[r2SCAN] Mo₆PbSn [Pm3̄], (001)-plane biaxial strain: -0.75%: volume = 16.7 Å³ per atom
[r2SCAN] ordered Ti₂NiSi₁.₅Ge₀.₅ [Amm2]: density = 5.530 g/cm³, mean distance to the nearest neighbour = 2.400 Å, lattice constant a = 3.866 Å, lattice constant b = 8.512 Å, lattice constant c = 8.498 Å, mean distance from the Ni site to its 4 nearest neighbours = 2.327 Å